crystal  case  theory  remark  thickness above which it is more stable than the β (C2/m) phase (at that phase's density) [nm]
free film of α (corundum, R-3c) Ga2O3  Δμ(H2O) = -1.0 eV vs. the isolated molecule at 0 K, from bulk and surface energy terms alone  LDA on r²SCAN+rVV10 geometries  the same calculation in r2SCAN+rVV10 missed its lab check; probably wrong, as the bulk phases come out in the wrong order  11